Simulation summary

Formula; Symmetry; System; Method; Remark; Calculated minimum direct energy gap [eV]
ordered Sn0.5Si0.5O2; Cmmm; (010)-oriented surface, 12.9 Å film; HSE06@PBE; -; 3.483
LaVO4; P4/nbm; (100) surface, 8.6 Å film; HISS; -; 5.217
Cu2GeSSe2; Cmc2_1; (100)-oriented surface, 17.3 Å film; r2SCAN+rVV10; -; 0.581
magnesium metagermanate (MgGeO3); -; (110) slab, about 8 Å thick, with Se for the outermost O; HSE06 hybrid DFT; doubtful; 0.711
Ga3N2P; Imm2; (100)-oriented surface, 6.8 Å film; DFT (PBEsol); -; 1.704
InBNP; Cm; (010) surface, 6.0 Å film; DFT (PBEsol); -; 0.992
Ba3In2O4S2; I4/mmm; (101) surface, 12.7 Å film; optPBE-vdW; -; 0.452
CdSbP; C2; (100) surface, 8.8 Å film; r2SCAN meta-GGA; -; 0.792
ordered Cs0.2K0.8H; C2/m; (100)-oriented surface, 11.7 Å film; HSE06 hybrid DFT; -; 3.665
N2ScY; I4_1/amd; (110)-oriented surface, 6.6 Å film; r2SCAN meta-GGA; -; 1.454
AlRbS2; Ama2; (110)-oriented surface, 7.8 Å film; HSE12+SOC; -; 3.861
LaNiP2Sc; P6_3mc; (10-10)-oriented surface, 3.5 Å film; HISS+SOC; -; 0.421